HSE06 with spin-orbit coupling run on trigonal BaSrSF2 [P3m1] finished: band gap with spin-orbit coupling in HSE06 = 4.56 eV, spin splitting at the valence edge in HSE06 = 0.000 meV, linear coefficient of the valence edge's spin splitting in HSE06 = 0.00 eV Å, share of Rashba's pattern in the valence edge's spins in HSE06 = 0.00 %, spin splitting at the conduction edge in HSE06 = 0.000 meV, linear coefficient of the conduction edge's spin splitting in HSE06 = 0.01 eV Å
HSE06 with spin-orbit coupling run on sulvanite copper niobium sulfide finished: band gap with spin-orbit coupling in HSE06 = 2.60 eV, split-off energy of the valence edge in HSE06 = 0.036 eV, spin splitting at the valence edge in HSE06 = 0.000 meV, linear coefficient of the valence edge's spin splitting in HSE06 = 0.00 eV Å, share of Rashba's pattern in the valence edge's spins in HSE06 = 0.00 %, spin splitting at the conduction edge in HSE06 = 0.000 meV